DFT results

Crystal	Symmetry	Case	Method	Remark	Result
cluster of 3 Ni atoms on the clean β-Si3N4(0001) surface	-	lowest form found, unreacted with the surface	r2SCAN+rVV10	this method missed its lab check; its magnetic state differs between methods; the surface is metastable, as it has a lower form	binding energy per atom against isolated adatoms (positive if bound) 0.12 eV; energy to detach one atom as an isolated adatom 0.32 eV; energy per atom relative to the bulk metal 0.26 eV; binding energy per atom against free atoms (positive if bound) 4.58 eV
polar orthorhombic (Pca21) ZrO2 with Al on 6.25% of the cation sites and compensating vacancies on 1.56% of the O sites	-	(001) film at -1% biaxial strain, one quasi-random Zr30Al2O63 cell, uniform polarization reversal with oxygen crossing the cation planes, through Pbcm	r2SCAN+rVV10	-	volume per cation site (at the transition state) 32.61 Å³; calculated band gap (at the transition state) 3.8 eV
W vacancy in a stack of orthorhombic Hf0.5Zr0.5O2 between W(001) electrodes with 6.0 more O per nm²	-	in the electrode's outer plane at interface 1, at a site bonded to 2 O + 6 W, 7.5×10¹³ per cm²	LAK	one site in one model; includes another atom's leaving its site; includes a wider rearrangement of the stack; another form of the defect shifts it differently; only its sign was checked against measurements	shift of the electron barrier (positive if the effective work function rises) -0.17 eV
Cu(100) with 3.9 Br per nm² on its terrace	-	etch step *CuBr + *Br → CuBr2(g) (the Cu is an adatom, and takes Br from the terrace), 1.01 nm² cell	rev-vdW-DF2//r2SCAN+rVV10	not checked against measurements; its electronic state is in doubt; the open-shell product is less sure	reaction energy (to the separated products) 3.20 eV; desorption energy of the gaseous product 3.33 eV
amorphous In-Zn-O with In:Zn = 1:1	-	In atom (bonded to 5 O; 3.06 Å from the defect) at an O vacancy holding two H (charge 0; as two H on metals; the missing O was bonded to 2 In and 1 Zn; nearest metals Zn at 1.9 Å, In at 2.0 Å, In at 2.1 Å, In at 3.1 Å and In at 3.4 Å)	HSE06 on r2SCAN geometries	such values missed their lab check, which had only other elements; a learned potential made the glass; includes a lasting rearrangement of the glass	quadrupole coupling C_Q of ¹¹⁵In 252 MHz
diamond cubic Si	-	vacancy-In pair (V_Si–In_Si), net spin 0 μB at charge +1 and 1 μB at charge 0	HSE	it has rearranged away from the named sites; such values missed their lab check	relaxation energy (charge +1, from the geometry of charge 0) 0.04 eV; Huang Rhys factor (charge +1, from the geometry of charge 0) 1.5; effective phonon energy (charge +1, along the +1/0 configuration coordinate) 25 meV; relaxation energy (charge 0, from the geometry of charge +1) 0.03 eV; Huang Rhys factor (charge 0, from the geometry of charge +1) 1.4; effective phonon energy (charge 0, along the +1/0 configuration coordinate) 25 meV
ScPt2Si	Cmcm	r2SCAN structure, axes a < c < b	HSE06 + Boltzmann transport with a constant mean free path	the same calculation in r2SCAN missed its lab check; a component's sign depends on the scattering that is assumed; so anisotropic that a polycrystal's value can lie far from the mean	ordinary weak-field Hall coefficient at 295 K (negative if electron-like) (field along a) -2.56 ×10⁻¹⁰ m³/C; ordinary weak-field Hall coefficient at 295 K (negative if electron-like) (field along b) 1.50 ×10⁻¹⁰ m³/C; ordinary weak-field Hall coefficient at 295 K (negative if electron-like) (field along c) 2.68 ×10⁻¹⁰ m³/C; ordinary weak-field Hall coefficient at 295 K (negative if electron-like) (averaged over directions) 0.541 ×10⁻¹⁰ m³/C
clean (110) facet of W	-	bis(tert-butylimido)bis(dimethylamido)molybdenum adsorbed, 1.48 nm² cell, gas at 10 Pa	transition-state theory on r2SCAN+rVV10	-	log10 of the equilibrium fractional coverage by the intact molecule, ignoring reactions (250 °C) 0.0
aqueous [Co(H2O2)(O2)(H2O)4]⁺ ion	-	octahedral, quintet, ligand bound by 1 O and 1 OH, protonated at O and coordinated O; ligand, in any protonation state: peroxide	ωB97M-V/SMD//B3LYP-D4 with 12 explicit outer waters	a ligand is largely a radical, so the oxidation state is only formal	total intrinsic atomic orbital charge on the outer waters 0.39 e
amorphous Ga-Zn-O with Ga:Zn = 1:1	-	O atom (bonded to 4 Zn; 2.76 Å from the defect) at interstitial H (charge -1; as H on metal; nearest metals Zn at 1.7 Å, Zn at 1.8 Å, Ga at 2.5 Å, Zn at 3.1 Å and Ga at 3.3 Å)	r²SCAN	not checked against measurements; a learned potential made the glass; usually not the lowest form at this charge; without the cell's charged background, about 0.2 eV higher per unit of positive charge; with the core hole its sign may differ	initial-state O 1s binding-energy shift (relative to its element's mean in the defect-free film) -0.42 eV; initial-state O 1s binding-energy shift (relative to the same atom without the defect) -0.23 eV
amorphous mixed oxide of indium, gallium and zinc in the atomic proportions 1:4:1	-	Ga atom (bonded to 5 O at 1.85 to 2.04 Å), defect-free, quenched sample 2	LAK on r2SCAN geometries	such values missed their lab check; a learned potential made the glass	quadrupole coupling C_Q of ⁷¹Ga -8.9 MHz
La-doped HfO2/SiO2 on Si(001)	-	Si atom (bonded to 4 O at 1.59 to 1.62 Å; 1.7 Å into the amorphous SiO2 from the Si/SiO2 interface at the channel's upper face) in a stack	HSE	one small model of the interface	intrinsic-atomic-orbital (IAO) charge of Si (ground state) 1.83 e
hydroxylated (101) face of α-cristobalite (SiO2) bearing 4.9 Q³ silanols per nm²	-	etch step (*O)3GeF + HF(g) + H2O(g) → (*O)2GeF2 + *OH + H2O(g) (HF breaking the Ge-O back bond, with H2O as the proton's relay; Ge in place of the reacting Si atom), 1.63 nm² cell	HSE06-D3(BJ)//r2SCAN+rVV10 with a CCSD(T) cluster correction	not checked against measurements	co-adsorption energy of both molecules before reaction (negative if bound) -1.20 eV; reaction energy (from the separated reactants to the adsorbed products, before desorption) -0.34 eV
surface reaction CH3* + O* ⟶ CH2* + OH* on the Ru(10-11) slab	-	-	harmonic transition-state theory on r2SCAN+rVV10//rev-vdW-DF2	the same calculation in rev-vdW-DF2 missed its lab check on barriers	log10 of the forward rate constant in s⁻¹ (200 °C, per site at unit coverages) -1.1; log10 of the forward rate constant in s⁻¹ (300 °C, per site at unit coverages) 1.3; log10 of the forward rate constant in s⁻¹ (400 °C, per site at unit coverages) 3.1; log10 of the backward rate constant in s⁻¹ (300 °C, per site at unit coverages) 3.5
IrSi	Pnma, no. 62	0.2 at.% excess Si	PBEsol + transition-state theory with r2SCAN vibrations	the same calculation in r2SCAN missed its lab check on diffusion in compounds; the perfect crystal would probably distort at 0 K; a lower path may exist; the crystal distorts easily, so it may depend on the cell; may not be converged with the cell's size	Arrhenius activation energy at 300 °C of the net-transport (not tracer) diffusivity of whole formula units (along c) 3.23 eV; log10 of the net-transport (not tracer) diffusivity of whole formula units in cm²/s at 100 °C (along c) -47.6; log10 of the net-transport (not tracer) diffusivity of whole formula units in cm²/s at 300 °C (along c) -32.4; log10 of the net-transport (not tracer) diffusivity of whole formula units in cm²/s at 400 °C (along c) -28.2
aqueous cleavage of the Si-O bond of Si(OH)2F-OSiH3 (a cluster model of SiO2) by water (helped by acetic acid)	-	3 further explicit waters, etchant at 1 mol/L, associative path	r2SCAN-D4/SMD//B3LYP-D4	this method missed its lab check	Gibbs energy barrier at 25 °C (largest rise from the reactants or any minimum reached first) 50.5 kJ/mol; log10 of the Eyring rate per bond in s⁻¹ (25 °C, 1 mol/L of etchant) 4.0
V_N in a TiN(001)/a-Al2O3/TiN(001) stack	-	in the electrode's outer plane at interface 1, at a site bonded to 1 Al + 5 Ti, 8.6×10¹³ per cm²	r²SCAN	one site in one model	shortest distance across the vacancy, Al-Ti 2.94 Å
gas-phase reaction SeHBr → SeH + Br	-	-	PBE0-D3(BJ)	-	Se-Br distance to the leaving ligand in the reactant 2.310 Å; total Wiberg-Mayer bond order to the leaving ligand 0.99; relaxed force constant of the bond that breaks 231 N/m; Bader charge on the leaving ligand in the reactant -0.21 e; electronic dissociation energy to unrelaxed fragments 240 kJ/mol
Cu-substituted Σ5 (310)[001] STGB (Al site) of CsCl-type NiAl	-	1.29 solute atoms per nm²	RPBE	not checked against measurements	segregation energy from the same sort of site in bulk NiAl (negative if bound) (most stable site) -0.46 eV
bare TiN(100)	-	reaction RuCp2 → Ru(C5H5)* + C5H5* (RuCp2 = bis(cyclopentadienyl)ruthenium), 1.16 nm² cell, gas at 10 Pa	transition-state theory on optB88-vdW//r2SCAN+rVV10	r2SCAN+rVV10 missed its lab check on sticking probabilities; a structure isn't fully relaxed; with estimated vibrations	log10 of the net rate per site in s⁻¹, ignoring competing reactions (150 °C) -15.3; log10 of the net rate per site in s⁻¹, ignoring competing reactions (250 °C) -12.3; log10 of the net rate per site in s⁻¹, ignoring competing reactions (350 °C) -10.2; log10 of the net rate per site in s⁻¹, ignoring competing reactions (450 °C) -8.7
a stack of α-In2Se3 (fourfold side down), α-In2Se3 (fourfold side up) and α-In2Se3 (fourfold side down) (bottom to top) in AbBcA BaCcB CaAbC stacking	-	sites lettered from the bottom, anions in capitals	LDA	not checked against measurements; the LDA lacks long-range dispersion	interlayer binding energy (per interface) 10.79 meV/Å²
3C-SiC:Te (F-43m, [Te] = 1.8×10²¹ cm⁻³, 3.7% of Si sites)	-	periodic array of neutral dopants, at the undoped r2SCAN lattice, site symmetry -43m, no spin-orbit coupling	TASK on r2SCAN geometries	not checked against measurements; another form is close in energy, and other methods may prefer it	band velocity relative to the undoped band's (corrected for the array's band folding, at the Fermi surface) 0.92; spectral weight kept by the unfolded band (at the Fermi surface) 90 %; share of the band on Te (at the Fermi surface) 20 %; share of the band on the replaced atom before doping (at the Fermi surface) 2.5 %
H-covered Ge(110)	-	reaction Ge2H6(g) + H* → GeH3* + GeH4(g) (exchange with a surface group; the molecule's Ge atom gives one of its own H atoms to the leaving group, and takes the surface's) at a surface Ge atom, 1.36 nm² cell	ωB97M-V//r2SCAN+rVV10 with a CCSD(T) cluster correction	not checked against measurements	activation barrier (from the adsorbed state) 1.67 eV; transition-state energy (relative to the separated reactants) 1.35 eV; reverse barrier (from the adsorbed products) 1.81 eV; overall barrier (largest rise from any state to a later one, desorption included) 1.67 eV
aqueous [Co(NH3)(OH)(H2O)4]⁺ ion	-	octahedral, quartet	B3LYP-D4/C-PCM with no outer waters	a structure keeps a stray imaginary mode	bond length from Co to ammonia 2.139 Å; bond length from Co to hydroxide 1.953 Å; shortest bond length from Co to water 2.192 Å; longest bond length from Co to water 2.232 Å